Q: What does PBE0 give for GeSi7 (P-4m2) (remark: doubtful: the k-mesh, or the interpolation on it, may be too coarse)?
A: The theoretical largest eigenvalue gap in the neighborhood of the Fermi level is 1.736 eV and the theoretical gap between the highest occupied and lowest unoccupied levels is 1.736 eV.

Task: estimate the HISS result for a (110) slab of half-Heusler TiNiSb (slab thickness = 10.4 Å).
Answer: electronic density of states near the Fermi level (within about 0.2 eV) 0.323 states/eV per atom

Q: What does LDA give for aluminum gallium telluride (Al2GaTe3) (C2/m)?
A: The V/N is 24 Å^3/atom.

Q: What does r²SCAN give for a (010) slab of cadmium zinc selenide (Cd2ZnSe3) (Imm2) (slab thickness = 18.9 Å)?
A: The electron affinity (EA) is 4.4 eV.

Q: What does r2SCAN+rVV10 give for a neutral Ag-on-Na antisite (site 2 of 2) in Na2AgPbCl6 (R3) (30-atom cell)?
A: The electronic density of states near the Fermi level (within about 0.4 eV) is 0.349 states/eV per atom.

Q: What does r²SCAN give for a Hf-for-Zr substitution in beta-zirconium monosilicide (Cmcm) (substitution level 1/12)?
A: The electronic density of states near the Fermi level (within about 0.4 eV) is 0.317 states/eV per atom.

Task: estimate the HSE06 result for a Mn-for-Sn substitution in Cr3Si-type Mo3Sn (substitution level 1/8).
Answer: electronic density of states near the Fermi level (within about 0.4 eV) 0.448 states/eV per atom, spin polarization ratio near the Fermi energy -0.73 %, net magnetic moment of the simulation cell (spin only) 3.402 Bohr magnetons and maximum local spin moment 4.003 Bohr magnetons

Q: What does PBEsol give for a neutral P monovacancy (site 1 of 2) in In7P2Sb5 (P1) (28 atoms per supercell, pure elements as reference)?
A: The defect formation energy is 2.0 eV.

Task: estimate the MACE-MPA-0 (machine-learned potential) result for the Ta-Ru-Cu-Pt compound TaRuCu2Pt2 (Imm2).
Answer: V/N 15 Å^3/atom

Q: What does r2SCAN+SOC give for a (001) slab of palladium copper germanide (Pd6Cu2Ge) (C2/m) (slab thickness = 15.4 Å)?
A: The workfunction is 4.4 eV.

Q: What does HSE06 give for a (001) slab of dysprosium silver telluride (DyAgTe2) (P-42_1m) (slab thickness = 4.7 Å)?
A: The ionisation energy is 6.3 eV.

Task: estimate the r2SCAN+SOC result for Nb3Mo3PtAl (R3).
Answer: electronic density of states near the Fermi level (within about 0.4 eV) 0.996 states/eV per atom

Task: estimate the LDA result for a (100) film of AlB2P2As (about 9 Å thick (on the ordered crystal's own axes), with N for the outermost As).
Answer: workfunction 5.0 eV

Task: estimate the HISS result for a B-for-Ni substitution in gamma-nickel orthosilicate (substitution level 1/8).
Answer: theoretical largest eigenvalue gap in the neighborhood of the Fermi level 2.547 eV, theoretical gap between the highest occupied and lowest unoccupied levels 1.975 eV, net magnetic moment of the simulation cell (spin only) 13 Bohr magnetons and maximum local spin moment 1.770 Bohr magnetons

Q: What does r2SCAN0 give for BaCu2O2 (I41/amd)?
A: The theoretical largest eigenvalue gap in the neighborhood of the Fermi level is 3.534 eV and the theoretical gap between the highest occupied and lowest unoccupied levels is 3.534 eV.

Task: estimate the OFR2 result for a (110) slab of V-Ir-Zn compound VIr2Zn (P4/mmm) (slab thickness = 9.9 Å).
Answer: electronic density of states near the Fermi level (within about 0.2 eV) 0.670 states/eV per atom